First-principles data

Task: estimate the transition-state theory on rev-vdW-DF2//r2SCAN+rVV10 result for hexafluoroacetylacetone (enol) adsorbed on methylated a-SiO2 representing SiOCH, with surface densities of 2.8 nm⁻² for Si-CH3 and 1.4 nm⁻² for OH (1.45 nm² supercell) (remark: not checked against measurements; one patch of a glass that a learned potential made; the slab may have a lower form).
Answer: Arrhenius activation energy for molecular desorption (250 °C) 0.62 eV, log10 of the molecular desorption rate constant in s⁻¹ at 150 °C 10.8 and log10 of the molecular desorption rate constant in s⁻¹ at 250 °C 12.2